Simulation summary

r2SCAN predicts that Mg<sub>4</sub>Sc in I4/m, tetragonal has an interband ε2 (0.5 eV) of 128, an interband ε2 (0.75 eV) of 69, an interband ε2 (1 eV) of 38, an interband ε2 (1.25 eV) of 21, an interband ε2 (1.5 eV) of 16 and an interband ε2 (2 eV) of 19.
r2SCAN gives ZrRhAu in P63/mmc an interband ε2 (3 eV) of 18 and an interband ε2 (5 eV) of 13.
r2SCAN predicts that La2AgAl6Si4 in R-3m has an interband ε2 (3 eV) of 19 and an interband ε2 (5 eV) of 8.0.
r2SCAN gives Zr7In3 in C2/m an interband ε2 (3 eV) of 14 and an interband ε2 (5 eV) of 7.4.
r2SCAN gives Al<sub>4</sub>Pd<sub>13</sub>Y<sub>6</sub> in Im-3m, cubic an interband ε2 (3 eV) of 13 and an interband ε2 (5 eV) of 6.2.
r2SCAN gives ZrY<sub>2</sub>CaN<sub>4</sub> in P2/m, monoclinic an interband ε2 (3 eV) of 5.3 and an interband ε2 (5 eV) of 4.2.
r2SCAN gives Cu<sub>2</sub>BaSb<sub>2</sub> in P4/nmm, tetragonal an interband ε2 (3 eV) of 15 and an interband ε2 (5 eV) of 7.1.
r2SCAN gives MgSr<sub>2</sub> in I4/mmm, tetragonal an interband ε2 (0.5 eV) of 58, an interband ε2 (0.75 eV) of 25, an interband ε2 (1 eV) of 20, an interband ε2 (1.25 eV) of 17, an interband ε2 (1.5 eV) of 8.9 and an interband ε2 (2 eV) of 5.7.
r2SCAN predicts that Ga<sub>3</sub>Hf<sub>5</sub>B in P6<sub>3</sub>/mcm, hexagonal has an interband ε2 (0.5 eV) of 51, an interband ε2 (0.75 eV) of 44, an interband ε2 (1 eV) of 31, an interband ε2 (1.25 eV) of 24, an interband ε2 (1.5 eV) of 25 and an interband ε2 (2 eV) of 21.
r2SCAN gives Zn<sub>9</sub>Au<sub>4</sub>Ca in I4/mcm, tetragonal an interband ε2 (0.5 eV) of 156, an interband ε2 (0.75 eV) of 83, an interband ε2 (1 eV) of 45, an interband ε2 (1.25 eV) of 28, an interband ε2 (1.5 eV) of 23 and an interband ε2 (2 eV) of 19.
r2SCAN gives Pu in P63/mmc an interband ε2 (3 eV) of 21 and an interband ε2 (5 eV) of 7.9.
r2SCAN gives Sn<sub>3</sub>PdRh<sub>4</sub>Sr<sub>2</sub> in P-4m2, tetragonal an interband ε2 (0.5 eV) of 66, an interband ε2 (0.75 eV) of 52, an interband ε2 (1 eV) of 39, an interband ε2 (1.25 eV) of 27, an interband ε2 (1.5 eV) of 22 and an interband ε2 (2 eV) of 15.
r²SCAN+rVV10 predicts that Ba<sub>3</sub>Ge<sub>2</sub>Sb<sub>2</sub> in Immm, orthorhombic has an interband ε2 (3 eV) of 11 and an interband ε2 (5 eV) of 7.1.
r2SCAN predicts that InZnSc in P6<sub>3</sub>mc, hexagonal has an interband ε2 (3 eV) of 15 and an interband ε2 (5 eV) of 11.
r2SCAN gives Au5GaSb in P4/mmm an interband ε2 (3 eV) of 7.6 and an interband ε2 (5 eV) of 5.3.
r²SCAN+rVV10 gives TaTe3 in Cmcm an interband ε2 (0.5 eV) of 12, an interband ε2 (0.75 eV) of 13, an interband ε2 (1 eV) of 16, an interband ε2 (1.25 eV) of 13, an interband ε2 (1.5 eV) of 14 and an interband ε2 (2 eV) of 14.
r2SCAN gives Ag<sub>2</sub>CuPt<sub>5</sub> in I4/mmm, tetragonal an interband ε2 (0.5 eV) of 118, an interband ε2 (0.75 eV) of 92, an interband ε2 (1 eV) of 77, an interband ε2 (1.25 eV) of 45, an interband ε2 (1.5 eV) of 32 and an interband ε2 (2 eV) of 21.
r2SCAN predicts that YAg3Al in P21/m has an interband ε2 (3 eV) of 9.9 and an interband ε2 (5 eV) of 5.9.
r2SCAN gives Cu2Ag5 in I4/mmm an interband ε2 (0.5 eV) of 17, an interband ε2 (0.75 eV) of 5.9, an interband ε2 (1 eV) of 2.0, an interband ε2 (1.25 eV) of 0.93, an interband ε2 (1.5 eV) of 0.51 and an interband ε2 (2 eV) of 1.0.
r2SCAN predicts that Ba3Ga5 in P63/mmc has an interband ε2 (3 eV) of 16 and an interband ε2 (5 eV) of 4.3.
r2SCAN predicts that BiCu<sub>2</sub>Sc<sub>5</sub> in I4/mcm, tetragonal has an interband ε2 (3 eV) of 11 and an interband ε2 (5 eV) of 7.0.
r2SCAN gives AlGaAu<sub>2</sub>Ca in I-4m2, tetragonal an interband ε2 (3 eV) of 7.2 and an interband ε2 (5 eV) of 5.6.
r2SCAN predicts that GaAuCu<sub>2</sub> in P4/mmm, tetragonal has an interband ε2 (0.5 eV) of 37, an interband ε2 (0.75 eV) of 15, an interband ε2 (1 eV) of 9.6, an interband ε2 (1.25 eV) of 7.9, an interband ε2 (1.5 eV) of 8.9 and an interband ε2 (2 eV) of 13.
r2SCAN gives SnNiNb<sub>2</sub> in P4/mmm, tetragonal an interband ε2 (3 eV) of 14 and an interband ε2 (5 eV) of 14.
r2SCAN gives Ir<sub>2</sub>Ru<sub>3</sub>W<sub>3</sub> in Pmmm, orthorhombic an interband ε2 (0.5 eV) of 110, an interband ε2 (0.75 eV) of 82, an interband ε2 (1 eV) of 61, an interband ε2 (1.25 eV) of 47, an interband ε2 (1.5 eV) of 37 and an interband ε2 (2 eV) of 37.
r2SCAN gives RuV<sub>2</sub>Ta in F-43m, cubic an interband ε2 (0.5 eV) of 69, an interband ε2 (0.75 eV) of 53, an interband ε2 (1 eV) of 46, an interband ε2 (1.25 eV) of 37, an interband ε2 (1.5 eV) of 41 and an interband ε2 (2 eV) of 34.
r2SCAN gives PtPdRhHf in Pmmm, orthorhombic an interband ε2 (3 eV) of 27 and an interband ε2 (5 eV) of 10.
r2SCAN gives Al<sub>4</sub>MoW<sub>2</sub>Ge<sub>2</sub> in C2, monoclinic an interband ε2 (3 eV) of 14 and an interband ε2 (5 eV) of 19.
r²SCAN+U predicts that NbFe<sub>2</sub>Sr<sub>3</sub>O<sub>9</sub> in P-3m1, trigonal has an interband ε2 (0.5 eV) of 11, an interband ε2 (0.75 eV) of 11, an interband ε2 (1 eV) of 3.4, an interband ε2 (1.25 eV) of 3.2, an interband ε2 (1.5 eV) of 2.8 and an interband ε2 (2 eV) of 1.3.
r2SCAN predicts that CuNi<sub>2</sub>La in R3m, rhombohedral has an interband ε2 (0.5 eV) of 55, an interband ε2 (0.75 eV) of 52, an interband ε2 (1 eV) of 28, an interband ε2 (1.25 eV) of 23, an interband ε2 (1.5 eV) of 22 and an interband ε2 (2 eV) of 20.
r2SCAN predicts that PdYBC in P4/nmm, tetragonal has an interband ε2 (3 eV) of 12 and an interband ε2 (5 eV) of 5.6.
r2SCAN gives Zr<sub>2</sub>As in Pnma, orthorhombic an interband ε2 (0.5 eV) of 47, an interband ε2 (0.75 eV) of 46, an interband ε2 (1 eV) of 36, an interband ε2 (1.25 eV) of 29, an interband ε2 (1.5 eV) of 27 and an interband ε2 (2 eV) of 19.